Calculations on thermal ALD of MoSi₂ on Si-terminated tetragonal MoSi₂(112) using MoO₂Cl₂, SiH₄ and H₂ in sequence (doses: 10 Pa for 2 s then 100 Pa for 10 s then 100 Pa for 10 s, with 5 s purges) with a mean-field microkinetic model on RPBE//rev-vdW-DF2 (worse than guessing on published processes) (remark: this model missed its lab check; some by-products' volatility is assumed; saturation is unsure, as dense layers rebuild the surface; no growth of MoSi2, with solid SiO2 favoured; that may be false, as this functional puts deposition too far uphill) yield a net Mo growth per cycle (200 °C) of 0.00 atoms/nm², a net Si growth per cycle (200 °C) of 0.00 atoms/nm², a net Mo growth per cycle (300 °C) of 0.00 atoms/nm² and a net Si growth per cycle (300 °C) of 0.029 atoms/nm².
Calculations on thermal ALD of Mo2N on Mo/N-terminated β-Mo2N(001) from Mo(N(CH3)2)4, then (CH3)2NNH2 (doses: 10 Pa for 2 s then 100 Pa for 10 s, with 5 s purges) with a mean-field microkinetic model on optB88-vdW//rev-vdW-DF2 (worse than guessing on published processes) (remark: this model missed its lab check; the model lacks some of a nitride's states, so a lack of growth may be false; the model has no sink for the precursor's carbon, so any that stays limits growth; saturation is unsure, as dense layers rebuild the surface; no growth of Mo2N, with solid C favoured; that may be false, as this functional puts deposition too far uphill) yield a net Mo growth per cycle (400 °C) of 0.013 atoms/nm² and a net N growth per cycle (400 °C) of 0.013 atoms/nm².
Calculations on three-step thermal ALD of Mo₅Si₃ with MoI₄, SiH₄ and H₂ pulses, in that order, on Si-terminated Mo₅Si₃(110) (doses: 10 Pa for 2 s then 100 Pa for 10 s then 100 Pa for 10 s, with 5 s purges) with a mean-field microkinetic model on rev-vdW-DF2 (worse than guessing on published processes) (remark: this model missed its lab check; growth from the precursor alone may be false; some by-products' volatility is assumed; no growth of Mo5Si3; that may be false, as this functional puts deposition too far uphill) yield a net Mo growth per cycle (100 °C) of 0.00 atoms/nm², a net Si growth per cycle (100 °C) of 0.00 atoms/nm², a net Mo growth per cycle (200 °C) of 0.00 atoms/nm², a net Si growth per cycle (200 °C) of 0.00 atoms/nm², a net Mo growth per cycle (300 °C) of 0.00 atoms/nm² and a net Si growth per cycle (300 °C) of 0.00 atoms/nm².
With a mean-field microkinetic model on optB88-vdW//rev-vdW-DF2 (worse than guessing on published processes), we obtain for Mo-on-Mo(111) thermal ALD with a Mo(C5H5)(allyl)(CO)2 dose ahead of each CH₃OH dose (doses: 10 Pa for 2 s then 100 Pa for 10 s, with 5 s purges) (remark: this model missed its lab check; the precursor already loosens a ligand as it lands; the model has no sink for the precursor's carbon, so any that stays limits growth; no growth of Mo, with solid C favoured; that may be false, as this functional puts deposition too far uphill) a net Mo growth per cycle (100 °C) of 0.00 atoms/nm², a net Mo growth per cycle (200 °C) of 0.00 atoms/nm², a net Mo growth per cycle (300 °C) of 0.00 atoms/nm² and a net Mo growth per cycle (400 °C) of 0.00 atoms/nm².